First-principles data

Within r2SCAN meta-GGA, Ge-for-Si substitution at the abrupt interface of SiO2 with (110)-oriented Si (areal density 1.59 × 10¹⁴ cm⁻²) (remark: energies inside the oxide are probably several eV too high; an idealized interface; this method failed its lab check) is found to have an E(Si site, interior of Si) − E(main interface site) of 0.05 eV, an E(Si site, 5th atomic layer of Si) − E(main interface site) of 0.04 eV, a solute energy relative to the main interface site (Si site, third atomic layer on the Si side) of 0.03 eV, a dopant energy on the Si lattice site in the second Si atomic layer from the interface, relative to the primary interface site of 0.00 eV, a substitutional impurity energy in the first atomic plane of silicon, referenced to the principal interfacial site of 0.69 eV and a site energy when replacing oxygen in the interior of SiO2, with the main interface site taken as zero of 2.83 eV.
monolayer arsenene on Cu(110) was studied in r2SCAN+rVV10, where its unrelaxed W_sep equals 1.193 J/m^2, its vertical distance between the monolayer and the surface equals 2.177 Å, its work function Φ of the contact equals 4.492 eV and its vacuum level shift on adding the 2D layer equals -0.250 eV.
the interface of β-Ga2O3 with β-Ga0.5Al1.5O3, coherently strained to (010)-oriented β-AlGaO3 was studied in a dielectric-dependent hybrid+SOC, where its conduction band offset of β-Ga0.5Al1.5O3 with respect to β-Ga2O3 equals 1.549 eV, its calculated band gap Eg of β-Ga2O3 equals 5.234 eV and its calculated band gap Eg of β-Ga0.5Al1.5O3 equals 6.927 eV.
Within HSE06+SOC, the interface of Hg0.0625Zn0.0625Mg0.875S with Zn0.9375Cd0.0625S0.6875Te0.3125, coherently strained to (001)-oriented GaAs is found to have a conduction band offset of Zn0.9375Cd0.0625S0.6875Te0.3125 with respect to Hg0.0625Zn0.0625Mg0.875S of -0.107 eV, a valence band offset of Hg0.0625Zn0.0625Mg0.875S with respect to Zn0.9375Cd0.0625S0.6875Te0.3125 of -1.643 eV, a calculated band gap Eg of Hg0.0625Zn0.0625Mg0.875S of 3.757 eV and a calculated band gap Eg of Zn0.9375Cd0.0625S0.6875Te0.3125 of 2.007 eV.
RbNdS2(0001) covered by YVO4(100) was studied in r2SCAN+rVV10 with HSE06 band edges (remark: 4f levels left out), where its valence band offset of YVO4 with respect to RbNdS2 equals -3.83 eV and its conduction band offset of YVO4 with respect to RbNdS2 equals -2.45 eV.
Sm2O2S(01-11) covered by Si(100) was studied in r2SCAN+rVV10 with HSE06 band edges (remark: 4f levels left out), where its valence band offset of Si with respect to Sm2O2S equals 2.29 eV and its conduction band offset of Si with respect to Sm2O2S equals -0.53 eV.
Within r2SCAN+rVV10, monolayer ZrSe3 on a TaSe2 electrode is found to have an unrelaxed W_sep of 0.284 J/m^2, a vertical distance between the monolayer and the surface of 3.459 Å, a work function Φ of the contact of 5.570 eV and a vacuum level shift on adding the 2D layer of -0.132 eV.
ZrS3(001) contacted by W2C(010) was studied in r2SCAN+rVV10 with HSE06 band edges (remark: this method failed a lab check: a barrier's change between two metals on one substrate), where its Schottky barrier to the conduction band equals 0.31 eV and its Schottky barrier to the valence band equals 1.66 eV.